DFT results

At the HSEsol level, RuPtAl2 (P4/mmm, no. 123) shows a theoretical bandgap energy of 0.0 eV. According to r²SCAN+D3(BJ), BiSbSTeSe (Cm, no. 8) (under biaxial strain of +1% in the (100) plane) has a theoretical bandgap energy of 0.4 eV. According to HSE, Pb8Si7C (R3m) (on the lattice of Sn8Si7C) has a theoretical bandgap energy of 0.0 eV. According to HSE, Pb4SSe2Te (P2/m, no. 10) has a theoretical bandgap energy of 0.6 eV. According to r²SCAN, Ba2TaO4 (I4/mmm, no. 139) (P = 2 GPa) has a theoretical bandgap energy of 0.0 eV. At the HSE level, MgZn4Se2Te3 (I-4m2, no. 119) (ε_[001] = -2.4%, uniaxial) shows a theoretical bandgap energy of 2.2 eV. At the r²SCAN level, GaAl2P2Sb (I-4m2, no. 119) shows a theoretical bandgap energy of 1.3 eV. At the HSE06+D3(BJ) level, Li2ThBr6 (P-31m, no. 162) shows a theoretical bandgap energy of 5.3 eV. According to r²SCAN+D3(BJ)-ATM, TiVMo2O6 (R3, no. 146) (under biaxial strain of +3.6% in the (0001) plane) has a theoretical bandgap energy of 0.0 eV. At the TM level, CuGa2AsS2 (I-4m2, no. 119) (ε_[100] = +2%, uniaxial) (remark: doubtful: the gap is so narrow that the bands may be crossed or inverted) shows a theoretical bandgap energy of 0.1 eV. At the HSE level, Sc2AlN3 (Pmmm, no. 47) shows a theoretical bandgap energy of 1.5 eV. At the rVV10 level, PSe2S3F (P1) shows a theoretical bandgap energy of 0.8 eV. According to LAK, ScSn2TaO6 (Amm2, no. 38) has a theoretical bandgap energy of 2.9 eV. According to HSE, BaSrFe2C6 (Fm-3m, no. 225) has a theoretical bandgap energy of 0.0 eV. At the PBEsol0 level, β-BeO shows a theoretical bandgap energy of 9.7 eV. In the lab, BeO (wurtzite, P63mc) shows a band gap of 10.63 eV (77 K, direct). According to HISS, Tl2H2I3Br (Fmm2, no. 42) (under biaxial strain of +1% in the (001) plane) has a theoretical bandgap energy of 3.0 eV. According to r²SCAN+rVV10, beta-ZrNBr has a theoretical bandgap energy of 1.7 eV. At the GW (G0W0 from r²SCAN) level, Rb2GeAs2 (Ibam, no. 72) shows a theoretical bandgap energy of 1.9 eV. At the r²SCAN+rVV10 level, Te4AsP3I4 (P3m1) shows a theoretical bandgap energy of 1.0 eV. At the WC level, Mg6Tl2N (Fm-3m, no. 225) shows a theoretical bandgap energy of 0.0 eV. According to HSE, Ag2SbGaO4 (P-3m1) has a theoretical bandgap energy of 0.8 eV. According to HSE06+D3(BJ), cinnabar (HgS) (P3221) (+0.75% uniaxial strain along [0001]) has a theoretical bandgap energy of 2.3 eV. In experiments on unstrained HgS (hexagonal, P3121), the band gap is 2.0 eV (300 K). According to r²SCAN+D4, BaSr3S4 (Cmmm) has a theoretical bandgap energy of 2.8 eV. At the OFR2 level, CsK2TlCl4 (P2/m, no. 10) (ε_biax = +2.4% in the (001) plane, all other strains zero) shows a theoretical bandgap energy of 4.1 eV.